| crystal | system | theory | result |
|---|---|---|---|
| transition state of the gas-phase protolysis Al(CH3CH(CH3)O)(CH3O)(CH3) + CH3OH → Al(CH3CH(CH3)O)(CH3O)2 + CH4 | singlet path | ωB97X-D3(BJ) | Al-C distance (breaking bond) 2.12 Å; MBO of the breaking Al–C bond 0.70; H-O distance (breaking bond) 1.20 Å; MBO of the breaking H–O bond 0.45; length of the forming Al–O bond 1.84 Å; forming-bond Al-O Mayer BO 0.68 |
| the reactant complex of the gas-phase ligand exchange GaH(CH3)2 + AlH3 → GaH2(CH3) + AlH2(CH3) | singlet | ωB97X-D3(BJ) | r_Al–C (bond formed during the reaction) 3.83 Å; Al-C MBO (bond formed on reaction) 0.00 |
| transition state of the gas-phase ligand exchange Ru(CH3)Cp(CO)2 + AlCl3 → RuCpCl(CO)2 + Al(CH3)Cl2 | singlet path | ωB97X-D3(BJ) | length of the forming Al–C bond 1.98 Å; forming-bond Al-C Mayer BO 0.94 |
| product-side complex on the gas-phase ligand-exchange pathway from Al(CH3)2Cl + BCl3 to Al(CH3)Cl2 + BCl2CH3 | singlet | ωB97X-D3(BJ) | Al–C distance (bond broken in the reaction) 3.77 Å; Al-C MBO (bond broken on reaction) 0.00; B–Cl distance (bond broken in the reaction) 2.01 Å; B-Cl MBO (bond broken on reaction) 0.72; r_Al–Cl (bond formed during the reaction) 2.26 Å; Al-Cl MBO (bond formed on reaction) 0.69 |
| intermediate of the gas-phase ligand exchange Ir(CH2CHCHCH2)Cp + AlCl3 → Ir(CH2CHCHCH2)Cl + AlCpCl2 | singlet, with both the old and the new bonds | ωB97X-D3(BJ) | r_Al–C (bond formed during the reaction) 2.05 Å; Al-C MBO (bond formed on reaction) 0.90 |
| gas-phase protolysis TS, AlH(CH3)2 + HN(CH3)2 ⟶ AlH(N(CH3)2)(CH3) + CH4 | singlet path | ωB97X-D3(BJ) | Al-C distance (breaking bond) 2.18 Å; MBO of the breaking Al–C bond 0.57; H-N distance (breaking bond) 1.36 Å; MBO of the breaking H–N bond 0.34; length of the forming Al–N bond 1.91 Å; forming-bond Al-N Mayer BO 0.65 |
| transition state of the gas-phase ligand exchange Pt(CH3)2(cod) + AlI3 → Pt(CH3)(cod)I + Al(CH3)I2 | singlet path; cod: 1,5-cyclooctadiene | ωB97X-D3(BJ) | length of the forming Al–C bond 1.98 Å; forming-bond Al-C Mayer BO 0.98 |
| transition state of the gas-phase ligand exchange MoH2(EtCp)2 + AlH3 → MoH3(EtCp) + AlH2(EtCp) | triplet path | ωB97X-D3(BJ) | length of the forming Al–C bond 3.02 Å; forming-bond Al-C Mayer BO 0.18 |